## amorphous In-Ga-Zn-O (In:Ga:Zn = 3:1:1), H atom (neighbours Ga at 1.56 Å (which has 3 O), Ga at 2.12 Å (4 O); nearest O at 2.34 and 2.35 Å) at interstitial H (charge -1; as H on metal; nearest metals Ga at 1.6 Å, Ga at 2.1 Å, Ga at 3.1 Å, In at 3.2 Å and In at 3.2 Å)
LAK on r2SCAN geometries results
remark: such values missed their lab check, which had only other elements; a learned potential made the glass; usually not the lowest form at this charge
²H quadrupolar coupling constant (C_Q): 0.086 MHz
quadrupolar asymmetry parameter η<sub>Q</sub>: 0.11

## amorphous In-Ga-Zn-O (In:Ga:Zn = 2:1:1), H atom (neighbours Zn at 1.62 Å (which has 3 O), Ga at 1.83 Å (4 O); nearest O at 2.45 and 2.65 Å) at interstitial H (charge -1; as H on metal; nearest metals Zn at 1.6 Å, Ga at 1.8 Å, In at 3.0 Å, In at 3.2 Å and Zn at 3.3 Å)
r²SCAN results
remark: such values missed their lab check, which had only other elements; a learned potential made the glass; usually not the lowest form at this charge
²H quadrupolar coupling constant (C_Q): 0.078 MHz
quadrupolar asymmetry parameter η<sub>Q</sub>: 0.03

## amorphous In-Ga-Zn oxide (In:Ga:Zn = 1:1:2), H atom (of a hydroxyl; nearest O at 0.966 and 2.61 Å; its O has Ga at 1.88 Å (which has 4 O), In at 2.15 Å (4 O)) at interstitial H (charge -1; as a hydroxyl; nearest metals Ga at 2.4 Å, In at 2.6 Å, Zn at 2.9 Å, Ga at 3.1 Å and Ga at 3.3 Å)
r²SCAN results
remark: such values missed their lab check, which had only other elements; a learned potential made the glass; metals trap two of the electrons, and in HSE06 such forms are almost never as stable as charge +1; includes a lasting rearrangement of the glass
²H quadrupolar coupling constant (C_Q): 0.299 MHz
quadrupolar asymmetry parameter η<sub>Q</sub>: 0.07

## amorphous In-Ga-Zn-O (In:Ga:Zn = 4:2:3), H atom (of a hydroxyl; nearest O at 1.008 and 1.60 Å; its O has Ga at 2.11 Å (which has 6 O), In at 2.18 Å (6 O), In at 2.51 Å (6 O)) at interstitial H (charge +1; as a hydroxyl; nearest metals Ga at 2.5 Å, In at 2.5 Å, In at 2.6 Å, Ga at 2.7 Å and In at 2.8 Å)
r²SCAN results
remark: such values missed their lab check, which had only other elements; a learned potential made the glass
²H quadrupolar coupling constant (C_Q): 0.173 MHz
quadrupolar asymmetry parameter η<sub>Q</sub>: 0.08